Simulation summary

| formula | space group | case | functional | remark | largest magnetic moment on any atom in GGA-PBEsol [μ_B] |
|---|---|---|---|---|---|
| PrFe2Si2 | I4/mmm | compare: elements | DFT-PBEsol | 4f moments left out | 0.00 |